DFT results

crystal; case; theory; remark; result
gallium monoarsenide; As-on-Ga antisite defect (As_{Ga}), q = +1, S = 1/2, approximately T_d symmetry; PBEsol on HSE06 geometries; -; "spin population summed over all As atoms 0.82 electrons; spin population summed over all Ga atoms 0.18 electrons"
low quartz (silicon(IV) oxide); As-As pair (As_{Si}–As_{Si}), q = +1, S = 1/2, approximately C1 symmetry; r²SCAN on HSE06 geometries; this charge is never the stable one; "spin population summed over all As atoms 0.37 electrons; spin population summed over all O atoms 0.61 electrons; spin population summed over all Si atoms 0.01 electrons"